- Be1 Ge1 N2 [Pna2<sub>1</sub>, orthorhombic], (010) surface, 14.8 Å thick: r2SCAN+rVV10 ionization potential 6.30 eV
- Co5 Cu1 Ti4 [P4/mmm, tetragonal]: r2SCAN+rVV10 DOS near E<sub>F</sub> (about ±0.2 eV) 0.830 states/eV per atom
- PtTeSe4 [P-1]: r2SCAN+rVV10 mean atomic volume 24.7 Å^3/atom
- ordered YSn<sub>1.5</sub>Si<sub>0.5</sub> [C222<sub>1</sub>, orthorhombic]: HISS calculated band gap 0.00 eV
- Al1 Cu7 [Fm-3m, cubic], Zn<sub>Al</sub> defect, substituted fraction x = 1/4: BEEF-vdW DOS near E<sub>F</sub> (about ±0.4 eV) 0.289 states/eV per atom
- Ba2 Sn3 Zn6 [P31m, trigonal], Zn<sub>i</sub><sup>0</sup> defect, 33-atom supercell, referenced to the pure elements: AM05 (remark: doubtful: it includes the strain energy of another functional's geometry) formation energy -0.11 eV
- Cs1 I5 Tl4 [Immm, orthorhombic], (100) surface, 9.9 Å thick: DFT (PBEsol) surface energy 0.13 J/m2
- Co2 Ge1 Mn2 Si1 [P-6m2, hexagonal]: hybrid DFT (HSE06) calculated band gap 0.00 eV
- Ag2AlTe3 [Cc]: hybrid DFT (HSE06) DOS near E<sub>F</sub> (about ±0.4 eV) 0.437 states/eV per atom
- Ga1 Sc2 Zn1, thin (110)-oriented layer, around 9 Å in thickness: DFT (r2SCAN) workfunction 3.84 eV
- monoclinic lanthanum vanadate, P<sub>O</sub> defect (site 2 of 4), substituted fraction x = 1/16: rVV10+U total spin magnetic moment of the cell 1 Bohr magnetons, maximum spin magnetic moment on a single atom 0.845 Bohr magnetons
- Ca1 Cs2 I4 [I4/mmm, tetragonal], Se<sub>I</sub> defect (2-fold site), substituted fraction x = 1/20: DD-r2SCANH total spin magnetic moment of the cell 1 Bohr magnetons, maximum spin magnetic moment on a single atom 0.522 Bohr magnetons
- As2 Ge1 In7 N6 [P1, triclinic], intermediate pair: DFT (r2SCAN) d<sub>min</sub>(Ge–Ge) 4.096 Å
- Au1 Br4 Fr5 [I4/mmm, tetragonal], (100) surface, 5.2 Å thick: hybrid DFT (HSE06) calculated band gap 3.35 eV
- Ag1 Ru1 Ti4 [P4/mmm, tetragonal]: hybrid DFT (HSE06) calculated band gap 0.00 eV
- Yb1 Zn11 [I4<sub>1</sub>/amd, tetragonal]: OFR2 (remark: doubtful: it includes the strain energy of another functional's geometry) ΔE<sub>f</sub> -0.22 eV per atom
- Mo1 Ta3 W4 [P4/mmm, tetragonal], (110) surface, 11.3 Å thick: hybrid DFT (HSE06) calculated band gap 0.00 eV
- Ge2 Si1 [Pmm2, orthorhombic], P<sub>Si</sub> defect (site 1 of 4), substituted fraction x = 1/16: hybrid DFT (HSE06) calculated widest gap in the density of states around E<sub>F</sub> 0.629 eV, calculated energy gap between occupied and unoccupied states 0.000 eV
- Mg2 Pd3 Sb1 [P-3m1, trigonal], (10-10) surface, 11.7 Å thick: vdW-DF3-opt1 (remark: doubtful: it includes the strain energy of another functional's geometry) surface energy 1.23 J/m2
- Ir2 Pd1 Zr1 [P4/mmm, tetragonal], Ir<sub>Zr</sub><sup>0</sup> defect, periodic cell with 32 atoms: HSEsol DOS near E<sub>F</sub> (about ±0.4 eV) 0.697 states/eV per atom
- CaPt2AuO6 [C2/m], F substituting for O (3-fold site), 1 in 18: hybrid DFT (HSE06) DOS near E<sub>F</sub> (about ±0.4 eV) 0.193 states/eV per atom
- Ba1 Fe2 O14 Si4 Sr2 [C2, monoclinic]: hybrid DFT (HSE06) calculated band gap 3.18 eV
- C1 Mo2 Si2 Sr1 [P4/mmm, tetragonal], H<sub>i</sub><sup>0</sup> defect, 24-atom supercell, referenced to the pure elements: hybrid DFT (HSE06) (remark: doubtful: it includes the strain energy of another functional's geometry) formation energy 0.30 eV
- Sc4SnC2Se [P-6m2]: PET-MAD-S 1.6 (machine-learned potential) Voigt–Reuss–Hill shear modulus 68.63 GPa, polycrystalline Young's modulus (Hill) 164.5 GPa, elastic constant C<sub>11</sub> 185.5 GPa, elastic constant C<sub>12</sub> 42.67 GPa, elastic constant C<sub>13</sub> 40.58 GPa, elastic constant C<sub>33</sub> 200.7 GPa